First-principles data

Task: estimate the r²SCAN+rVV10 result for HfZnP in R-3m.
Answer: ρ 8.81 g/cc, energy relative to competing phases 306 meV per atom, cohesive energy E$_{c}$ 4.64 eV per atom and electronic DOS g(E$_{F}$) 0.18 per eV per atom